Computed values

## LaRu4P12 (Im-3), neutral Ru interstitial, 34-atom cell, from the pure elements
PBEsol results
ΔEf: 1.51 eV

## HfTi3 (P63/mmc), (0001) surface, 9.3 Å film
r²SCAN results
vacuum work function: 4.47 eV

## gamma''-Ni3Nb (I4/mmm), (100) surface, 3.6 Å film
r²SCAN results
vacuum work function: 4.53 eV

## SnGe (R-3m)
MS2 results
electronic density of states near the Fermi level (within about 0.4 eV): 0.056 states/eV per atom